Relaxed structures from a DFT study of Re on Au's site at the 1/2⟨110⟩ 60° dislocation in Au (Fm-3m)

They can include metastable forms and reference structures, such as a clean host or a free molecule. Learned potentials proposed many of the starting structures, and made any amorphous part.

The defect in the dipole's cell (Au629Re), relaxed in PBEsol with the first 426 atoms held:
630
Lattice="43.9403 0 -0.7218 1.2405 28.2963 0.7132 0 0 8.6613" pbc="T T T"
Au 36.045 0.956 -0.277
Au 20.598 1.246 -0.286
Au 27.482 3.318 -0.309
Au 32.586 3.256 -0.284
Au 22.343 3.484 -0.265
Au 42.462 10.467 -0.264
Au 44.093 12.923 -0.321
Au 37.706 3.279 -0.156
Au 29.203 5.614 -0.243
Au 34.266 5.583 -0.192
Au 24.117 5.735 -0.234
Au 30.933 7.942 -0.177
Au 25.957 8.037 -0.189
Au 40.888 8.031 -0.162
Au 37.557 10.347 -0.157
Au 39.202 12.779 -0.186
Au 40.848 15.215 -0.201
Au 42.473 17.647 -0.219
Au 41.219 1.049 -0.068
Au 39.33 5.637 -0.109
Au 35.922 7.942 -0.146
Au 42.842 3.41 -0.025
Au 3.418 10.666 0.269
Au 1.867 8.208 0.388
Au 1.799 15.387 0.369
Au 20.11 27.293 0.397
Au 40.818 26.998 0.543
Au 42.774 22.468 0.58
Au 0.494 5.775 0.713
Au 44.384 24.811 0.692
Au 2.457 1.239 0.805
Au 4.097 3.591 0.917
Au 7.662 1.351 1.085
Au 30.035 3.273 1.136
Au 18.012 1.334 1.193
Au 12.848 1.4 1.218
Au 35.143 3.259 1.212
Au 24.919 3.391 1.15
Au 19.751 3.582 1.217
Au 31.735 5.588 1.218
Au 26.666 5.664 1.198
Au 21.545 5.822 1.233
Au 5.761 5.899 1.224
Au 43.357 8.107 1.224
Au 40.011 10.398 1.245
Au 41.647 12.837 1.196
Au 43.294 15.285 1.17
Au 38.634 0.983 1.28
Au 9.334 3.659 1.262
Au 14.542 3.7 1.284
Au 36.798 5.597 1.295
Au 16.305 5.97 1.303
Au 33.429 7.931 1.283
Au 28.44 7.978 1.257
Au 38.409 7.977 1.301
Au 23.492 8.119 1.263
Au 18.646 8.322 1.307
Au 41.597 20.023 1.274
Au 43.805 1.14 1.448
Au 40.27 3.332 1.357
Au 41.872 5.698 1.374
Au 11.007 5.981 1.366
Au 9.122 8.33 1.445
Au 13.89 8.419 1.369
Au 20.42 10.669 1.357
Au 15.572 10.831 1.417
Au 10.721 10.801 1.496
Au 12.356 13.234 1.533
Au 17.24 13.196 1.471
Au 18.917 15.545 1.533
Au 4.005 22.616 1.545
Au 2.067 27.171 1.468
Au 5.866 10.718 1.619
Au 7.485 13.149 1.627
Au 9.132 15.587 1.625
Au 14.023 15.634 1.564
Au 10.79 18.008 1.618
Au 15.715 18.008 1.606
Au 7.477 20.34 1.625
Au 12.456 20.394 1.639
Au 9.081 22.722 1.625
Au 5.604 24.982 1.56
Au 7.237 27.334 1.633
Au 4.296 8.295 1.67
Au 4.246 15.476 1.737
Au 5.88 17.917 1.686
Au 2.531 20.204 1.712
Au 17.445 20.357 1.665
Au 14.144 22.739 1.703
Au 10.732 25.063 1.705
Au 0.971 10.565 1.813
Au 2.598 13.026 1.765
Au 0.98 17.745 1.847
Au 15.841 25.058 1.786
Au 12.407 27.382 1.825
Au 17.54 27.356 1.858
Au 41.772 24.726 1.986
Au 43.414 27.073 2.108
Au 1.488 3.501 2.22
Au 3.093 5.848 2.314
Au 5.052 1.319 2.366
Au 36.045 0.956 2.61
Au 20.598 1.246 2.601
Au 10.262 1.38 2.627
Au 27.482 3.318 2.578
Au 32.586 3.256 2.603
Au 22.343 3.484 2.622
Au 6.723 3.623 2.591
Au 29.203 5.614 2.644
Au 42.462 10.467 2.623
Au 44.093 12.923 2.566
Au 44.024 20.101 2.555
Au 15.429 1.388 2.66
Au 37.706 3.279 2.731
Au 11.938 3.695 2.737
Au 17.148 3.66 2.698
Au 34.266 5.583 2.695
Au 24.117 5.735 2.653
Au 18.942 5.908 2.709
Au 30.933 7.942 2.711
Au 35.922 7.942 2.741
Au 25.957 8.037 2.698
Au 40.888 8.031 2.725
Au 21.054 8.219 2.725
Au 37.557 10.347 2.73
Au 39.202 12.779 2.701
Au 40.848 15.215 2.687
Au 42.473 17.647 2.668
Au 41.219 1.049 2.819
Au 39.33 5.637 2.779
Au 8.383 5.939 2.796
Au 13.651 5.997 2.784
Au 11.514 8.386 2.846
Au 16.263 8.397 2.781
Au 17.998 10.77 2.828
Au 42.842 3.41 2.863
Au 13.146 10.839 2.897
Au 19.678 13.114 2.891
Au 14.798 13.238 2.943
Au 1.439 22.538 2.922
Au 3.031 24.902 2.941
Au 6.713 8.3 2.967
Au 8.297 10.752 2.992
Au 9.92 13.196 3.019
Au 11.576 15.624 3.033
Au 16.472 15.608 2.99
Au 18.173 17.963 3.049
Au 6.548 22.679 3.028
Au 4.653 27.264 2.984
Au 5.044 13.1 3.134
Au 6.69 15.538 3.118
Au 8.333 17.971 3.086
Au 13.252 18.023 3.052
Au 4.998 20.283 3.091
Au 9.963 20.378 3.069
Au 14.952 20.387 3.098
Au 11.613 22.74 3.112
Au 8.168 25.039 3.072
Au 3.418 10.666 3.156
Au 3.428 17.845 3.199
Au 16.676 22.719 3.165
Au 18.393 25.019 3.232
Au 13.289 25.069 3.204
Au 9.827 27.364 3.191
Au 1.867 8.208 3.275
Au 1.799 15.387 3.256
Au 20.11 27.293 3.284
Au 14.975 27.384 3.3
Au 40.818 26.998 3.43
Au 42.774 22.468 3.467
Au 0.494 5.775 3.6
Au 44.384 24.811 3.579
Au 2.457 1.239 3.692
Au 4.097 3.591 3.804
Au 7.662 1.351 3.972
Au 30.035 3.273 4.023
Au 24.919 3.391 4.037
Au 18.012 1.334 4.08
Au 12.848 1.4 4.105
Au 35.143 3.259 4.099
Au 19.751 3.582 4.104
Au 9.334 3.659 4.149
Au 31.735 5.588 4.105
Au 26.666 5.664 4.085
Au 21.545 5.822 4.12
Au 5.761 5.899 4.111
Au 28.44 7.978 4.144
Au 43.357 8.107 4.111
Au 40.011 10.398 4.132
Au 41.647 12.837 4.083
Au 43.294 15.285 4.057
Au 38.634 0.983 4.167
Au 40.27 3.332 4.244
Au 14.542 3.7 4.171
Au 36.798 5.597 4.182
Au 16.305 5.97 4.191
Au 33.429 7.931 4.17
Au 38.409 7.977 4.188
Au 23.492 8.119 4.15
Au 18.646 8.322 4.194
Au 20.42 10.669 4.245
Au 41.597 20.023 4.161
Au 43.805 1.14 4.335
Au 41.872 5.698 4.261
Au 11.007 5.981 4.253
Au 9.122 8.33 4.332
Au 13.89 8.419 4.257
Au 15.572 10.831 4.304
Au 10.721 10.801 4.383
Au 12.356 13.234 4.42
Au 17.24 13.196 4.358
Au 18.917 15.545 4.42
Au 4.005 22.616 4.433
Au 5.604 24.982 4.447
Au 2.067 27.171 4.355
Au 5.866 10.718 4.506
Au 7.485 13.149 4.514
Au 9.132 15.587 4.512
Au 14.023 15.634 4.451
Au 10.79 18.008 4.505
Au 15.715 18.008 4.493
Au 7.477 20.34 4.512
Au 12.456 20.394 4.526
Au 9.081 22.722 4.512
Au 7.237 27.334 4.52
Au 4.296 8.295 4.557
Au 4.246 15.476 4.624
Au 5.88 17.917 4.573
Au 2.531 20.204 4.599
Au 17.445 20.357 4.552
Au 14.144 22.739 4.59
Au 10.732 25.063 4.592
Au 0.971 10.565 4.7
Au 2.598 13.026 4.652
Au 0.98 17.745 4.734
Au 15.841 25.058 4.673
Au 12.407 27.382 4.712
Au 17.54 27.356 4.746
Au 41.772 24.726 4.873
Au 43.414 27.073 4.996
Au 1.488 3.501 5.107
Au 3.093 5.848 5.201
Au 5.052 1.319 5.253
Au 44.024 20.101 5.442
Au 36.045 0.956 5.497
Au 20.598 1.246 5.488
Au 10.262 1.38 5.514
Au 15.429 1.388 5.547
Au 27.482 3.318 5.465
Au 32.586 3.256 5.49
Au 22.343 3.484 5.51
Au 6.723 3.623 5.478
Au 29.203 5.614 5.531
Au 24.117 5.735 5.54
Au 42.462 10.467 5.51
Au 44.093 12.923 5.453
Au 37.706 3.279 5.618
Au 11.938 3.695 5.624
Au 17.148 3.66 5.586
Au 34.266 5.583 5.582
Au 18.942 5.908 5.596
Au 30.933 7.942 5.598
Au 35.922 7.942 5.628
Au 25.957 8.037 5.586
Au 40.888 8.031 5.612
Au 21.054 8.219 5.612
Au 37.557 10.347 5.617
Au 39.202 12.779 5.588
Au 40.848 15.215 5.574
Au 42.473 17.647 5.555
Au 41.219 1.049 5.706
Au 39.33 5.637 5.666
Au 8.383 5.94 5.683
Au 13.651 5.997 5.671
Au 11.514 8.386 5.733
Au 16.263 8.397 5.668
Au 17.998 10.77 5.715
Au 42.842 3.41 5.75
Au 13.145 10.839 5.784
Au 19.678 13.114 5.778
Au 14.798 13.238 5.83
Au 1.439 22.538 5.809
Au 3.031 24.902 5.828
Au 6.713 8.3 5.855
Au 8.297 10.752 5.879
Au 9.92 13.196 5.906
Au 11.576 15.624 5.92
Au 16.472 15.608 5.877
Au 13.252 18.023 5.939
Au 18.173 17.963 5.936
Au 6.548 22.679 5.916
Au 4.653 27.264 5.871
Au 3.418 10.666 6.043
Au 5.044 13.1 6.021
Au 6.69 15.538 6.005
Au 8.333 17.971 5.973
Au 4.998 20.283 5.978
Au 9.963 20.378 5.956
Au 14.952 20.387 5.985
Au 11.613 22.74 5.999
Au 8.168 25.039 5.959
Au 1.799 15.387 6.143
Au 3.428 17.845 6.086
Au 16.676 22.719 6.052
Au 18.393 25.019 6.119
Au 13.289 25.069 6.091
Au 9.827 27.364 6.078
Au 1.867 8.208 6.162
Au 20.11 27.293 6.171
Au 14.975 27.384 6.187
Au 40.818 26.998 6.317
Au 42.774 22.468 6.354
Au 0.494 5.775 6.487
Au 44.384 24.811 6.466
Au 2.457 1.239 6.579
Au 4.097 3.591 6.692
Au 7.662 1.351 6.859
Au 30.035 3.273 6.91
Au 24.919 3.391 6.925
Au 43.294 15.285 6.944
Au 18.012 1.334 6.968
Au 12.848 1.4 6.992
Au 35.143 3.259 6.987
Au 19.751 3.582 6.991
Au 9.334 3.659 7.037
Au 31.735 5.588 6.992
Au 26.666 5.664 6.973
Au 21.545 5.822 7.007
Au 5.761 5.899 6.998
Au 28.44 7.978 7.031
Au 23.492 8.119 7.038
Au 43.357 8.107 6.999
Au 40.011 10.398 7.019
Au 41.647 12.837 6.971
Au 41.597 20.023 7.048
Au 38.634 0.983 7.053
Au 40.27 3.332 7.131
Au 14.542 3.7 7.058
Au 36.798 5.597 7.069
Au 41.872 5.698 7.149
Au 11.007 5.981 7.14
Au 16.305 5.97 7.078
Au 33.429 7.931 7.057
Au 38.409 7.977 7.075
Au 18.646 8.322 7.081
Au 13.89 8.419 7.144
Au 20.42 10.669 7.131
Au 43.805 1.14 7.223
Au 9.122 8.33 7.219
Au 15.572 10.831 7.191
Au 17.24 13.196 7.245
Au 2.067 27.171 7.242
Au 10.721 10.801 7.27
Au 12.356 13.234 7.307
Au 18.917 15.545 7.307
Au 14.023 15.634 7.338
Au 4.005 22.616 7.32
Au 5.604 24.982 7.334
Au 4.296 8.295 7.444
Au 5.866 10.718 7.393
Au 7.485 13.149 7.402
Au 9.132 15.587 7.399
Au 10.79 18.008 7.392
Au 15.715 18.008 7.38
Au 7.477 20.34 7.399
Au 12.456 20.394 7.413
Au 17.445 20.357 7.439
Au 9.081 22.722 7.399
Au 7.237 27.334 7.407
Au 2.598 13.026 7.539
Au 4.246 15.476 7.511
Au 5.88 17.917 7.461
Au 2.531 20.204 7.486
Au 14.144 22.739 7.477
Au 10.732 25.063 7.479
Au 0.971 10.565 7.586
Au 0.98 17.745 7.621
Au 15.841 25.058 7.56
Au 12.407 27.382 7.599
Au 17.54 27.356 7.633
Au 41.772 24.726 7.76
Au 43.414 27.073 7.883
Au 1.488 3.502 7.994
Au 5.052 1.319 8.14
Au 3.093 5.848 8.088
Au 44.024 20.101 8.33
Au 10.262 1.38 8.401
Au 15.429 1.388 8.434
Au 6.723 3.623 8.365
Au 11.938 3.695 8.511
Au 17.148 3.66 8.472
Au 18.942 5.908 8.483
Au 21.054 8.219 8.499
Au 8.383 5.939 8.569
Au 13.651 5.997 8.558
Au 11.514 8.386 8.62
Au 16.263 8.397 8.555
Au 17.998 10.77 8.602
Au 6.713 8.3 8.741
Au 13.146 10.839 8.671
Au 19.678 13.114 8.665
Au 14.798 13.238 8.717
Au 1.439 22.538 8.695
Au 3.031 24.902 8.715
Au 8.297 10.752 8.766
Au 9.92 13.196 8.793
Au 11.576 15.624 8.807
Au 16.472 15.608 8.764
Au 13.252 18.023 8.826
Au 18.173 17.963 8.823
Au 9.963 20.378 8.843
Au 6.548 22.679 8.802
Au 8.168 25.039 8.846
Au 4.653 27.264 8.757
Au 5.044 13.1 8.908
Au 6.69 15.538 8.892
Au 8.333 17.971 8.86
Au 4.998 20.283 8.865
Au 14.952 20.387 8.872
Au 11.613 22.74 8.886
Au 16.676 22.719 8.939
Au 3.428 17.845 8.973
Au 18.393 25.019 9.006
Au 13.289 25.069 8.977
Au 9.827 27.364 8.965
Au 14.975 27.384 9.074
Au 30.895 0.94 -0.378
Au 25.77 1.041 -0.361
Au 32.635 10.305 -0.126
Au 27.719 10.38 -0.124
Au 29.419 12.732 -0.062
Au 34.315 12.695 -0.103
Au 35.974 15.123 -0.088
Au 37.601 17.569 -0.06
Au 24.546 12.91 -0.034
Au 31.096 15.096 -0.011
Au 26.234 15.275 0.037
Au 32.784 17.459 0.028
Au 39.174 20.023 -0.028
Au 21.357 15.454 0.075
Au 27.931 17.648 0.099
Au 23.058 17.795 0.143
Re 29.649 19.889 0.136
Au 34.376 19.932 0.086
Au 32.194 22.33 0.146
Au 37.485 22.381 0.127
Au 24.853 20.137 0.194
Au 19.936 20.301 0.222
Au 26.86 22.465 0.215
Au 28.724 24.644 0.215
Au 33.908 24.616 0.19
Au 21.75 22.605 0.27
Au 39.145 24.698 0.319
Au 23.522 24.866 0.301
Au 30.44 26.932 0.263
Au 35.596 26.934 0.292
Au 25.276 27.102 0.32
Au 33.462 0.939 1.093
Au 28.334 0.975 1.064
Au 23.187 1.143 1.116
Au 30.173 10.327 1.32
Au 35.1 10.311 1.309
Au 25.276 10.46 1.323
Au 36.759 12.732 1.305
Au 38.408 15.17 1.305
Au 40.027 17.602 1.316
Au 31.866 12.695 1.366
Au 26.978 12.811 1.391
Au 22.112 13.008 1.426
Au 33.539 15.08 1.403
Au 35.185 17.518 1.438
Au 28.656 15.165 1.455
Au 23.79 15.349 1.499
Au 30.335 17.526 1.497
Au 31.989 19.906 1.534
Au 36.764 19.992 1.492
Au 25.486 17.692 1.566
Au 20.621 17.889 1.599
Au 27.29 20.046 1.586
Au 29.525 22.274 1.571
Au 34.863 22.342 1.564
Au 31.3 24.603 1.644
Au 22.41 20.224 1.659
Au 40.107 22.42 1.68
Au 24.305 22.527 1.695
Au 19.21 22.672 1.725
Au 36.532 24.662 1.659
Au 26.112 24.77 1.71
Au 33.011 26.916 1.705
Au 27.87 26.987 1.726
Au 20.951 24.952 1.775
Au 38.204 26.969 1.828
Au 22.689 27.204 1.806
Au 30.896 0.94 2.508
Au 25.769 1.046 2.523
Au 32.635 10.304 2.761
Au 27.718 10.379 2.762
Au 22.844 10.558 2.781
Au 29.418 12.735 2.823
Au 34.315 12.695 2.786
Au 35.975 15.121 2.8
Au 37.601 17.569 2.829
Au 24.542 12.898 2.852
Au 31.093 15.106 2.873
Au 26.217 15.233 2.923
Au 32.753 17.491 2.917
Au 39.179 20.023 2.857
Au 21.355 15.454 2.961
Au 27.891 17.56 2.998
Au 23.058 17.795 3.028
Au 29.646 19.904 2.989
Au 34.369 19.937 2.972
Au 32.229 22.326 3.032
Au 37.489 22.382 3.015
Au 24.866 20.134 3.08
Au 19.93 20.299 3.107
Au 26.911 22.432 3.103
Au 28.731 24.637 3.098
Au 33.925 24.626 3.075
Au 30.438 26.933 3.148
Au 21.753 22.605 3.159
Au 39.147 24.698 3.208
Au 23.523 24.867 3.191
Au 35.601 26.94 3.179
Au 25.278 27.1 3.208
Au 33.463 0.941 3.981
Au 28.334 0.973 3.952
Au 23.188 1.145 4.002
Au 30.173 10.326 4.205
Au 35.098 10.313 4.197
Au 25.275 10.455 4.211
Au 36.76 12.73 4.192
Au 38.41 15.168 4.192
Au 40.03 17.602 4.203
Au 31.865 12.698 4.254
Au 26.976 12.797 4.281
Au 22.11 13.007 4.314
Au 28.657 15.136 4.346
Au 33.532 15.094 4.284
Au 35.173 17.523 4.32
Au 23.786 15.345 4.388
Au 30.323 17.505 4.402
Au 31.993 19.907 4.448
Au 36.772 19.991 4.377
Au 25.472 17.687 4.456
Au 20.624 17.889 4.487
Au 27.28 20.019 4.495
Au 22.401 20.224 4.543
Au 29.579 22.325 4.494
Au 34.869 22.341 4.451
Au 31.319 24.616 4.526
Au 36.534 24.663 4.546
Au 40.111 22.42 4.568
Au 24.318 22.524 4.575
Au 19.208 22.672 4.611
Au 26.124 24.764 4.589
Au 33.015 26.921 4.592
Au 27.867 26.997 4.611
Au 20.95 24.953 4.661
Au 38.204 26.968 4.715
Au 22.688 27.206 4.694
Au 30.896 0.94 5.396
Au 25.769 1.045 5.415
Au 32.636 10.303 5.649
Au 27.717 10.376 5.651
Au 22.845 10.56 5.668
Au 29.419 12.729 5.713
Au 34.314 12.701 5.67
Au 24.543 12.899 5.741
Au 35.975 15.123 5.683
Au 37.599 17.57 5.711
Au 39.179 20.025 5.749
Au 31.092 15.11 5.77
Au 26.217 15.235 5.812
Au 21.357 15.454 5.85
Au 32.751 17.491 5.81
Au 27.894 17.56 5.863
Au 23.058 17.797 5.92
Au 29.639 19.916 5.948
Au 34.366 19.936 5.861
Au 32.235 22.329 5.915
Au 37.488 22.383 5.9
Au 24.863 20.135 5.968
Au 19.931 20.3 5.999
Au 26.903 22.437 5.976
Au 21.751 22.605 6.041
Au 28.73 24.64 5.99
Au 33.927 24.628 5.965
Au 30.438 26.932 6.037
Au 39.146 24.698 6.095
Au 23.523 24.867 6.073
Au 35.602 26.94 6.068
Au 25.276 27.103 6.092
Au 28.334 0.974 6.838
Au 33.463 0.939 6.869
Au 23.187 1.144 6.889
Au 30.173 10.325 7.093
Au 35.099 10.314 7.082
Au 25.275 10.458 7.1
Au 31.865 12.697 7.138
Au 36.76 12.732 7.079
Au 38.408 15.17 7.078
Au 40.026 17.602 7.089
Au 26.977 12.806 7.171
Au 22.112 13.009 7.202
Au 33.539 15.084 7.168
Au 28.656 15.155 7.236
Au 35.185 17.52 7.201
Au 23.792 15.351 7.277
Au 30.332 17.529 7.309
Au 25.489 17.698 7.343
Au 36.762 19.992 7.261
Au 34.863 22.342 7.339
Au 20.621 17.888 7.374
Au 31.984 19.915 7.36
Au 27.288 20.063 7.406
Au 22.409 20.224 7.429
Au 29.516 22.282 7.415
Au 31.301 24.603 7.408
Au 36.53 24.661 7.435
Au 40.108 22.419 7.455
Au 24.303 22.527 7.458
Au 19.209 22.672 7.498
Au 26.11 24.773 7.471
Au 20.952 24.952 7.548
Au 33.012 26.916 7.48
Au 27.869 26.989 7.498
Au 38.203 26.969 7.603
Au 22.689 27.204 7.58
Au 22.845 10.559 8.555
